## MoWZr(301) surface (Imma)
PBEsol results
work function: 3.9 eV

## Ce2ZrO6 (P-3m1)
r2SCAN results
E_f: -3.7 eV/atom